First-principles data

NaCuS in P63/mmc, gap: HSE06, wavelength: 589, thickness: 500 by r2SCAN with independent particles and HSE06's gap, at long wavelengths → long-wave refractive index by independent particles 2.39, long-wave birefringence by independent particles 0.446
BeSiO3 in Aem2, no. 39, gap: G0W0, wavelength: 160, thickness: 500 by r2SCAN with independent particles and G0W0's gap, at long wavelengths → long-wave refractive index by independent particles 1.52, long-wave birefringence by independent particles 0.012
LuMgScSe4 in Imma, no. 74, gap: G0W0, wavelength: 450, thickness: 500 by r2SCAN with independent particles and G0W0's gap, at long wavelengths → long-wave refractive index by independent particles 2.34, long-wave birefringence by independent particles 0.018
Y(BH4)Br2 in I222, no. 23, gap: G0W0, wavelength: 589, thickness: 500 by r2SCAN+rVV10 with independent particles and G0W0's gap, at long wavelengths → long-wave refractive index by independent particles 1.76, long-wave birefringence by independent particles 0.075
strontium hydride (SrH2) in Fm-3m, no. 225, gap: HSE06, wavelength: 589, thickness: 500 by r2SCAN with independent particles and HSE06's gap, at long wavelengths → long-wave refractive index by independent particles 1.78, long-wave birefringence by independent particles 0.000
sodium lutetium sulfide (NaLuS2) in R-3m, no. 166, gap: HSE06, wavelength: 450, thickness: 500 by r2SCAN+rVV10 with independent particles and HSE06's gap, at long wavelengths → long-wave refractive index by independent particles 2.23, long-wave birefringence by independent particles 0.111
double perovskite Cs2AgGaBr6 in Fm-3m, gap: HSE06, wavelength: 589, thickness: 500 by r2SCAN+rVV10 with independent particles and HSE06's gap, at long wavelengths → long-wave refractive index by independent particles 2.10, long-wave birefringence by independent particles 0.000
Sr2GeP4 in I-42d, no. 122, gap: G0W0, wavelength: 808, thickness: 500 by r2SCAN with independent particles and G0W0's gap, at long wavelengths → long-wave refractive index by independent particles 2.91, long-wave birefringence by independent particles 0.138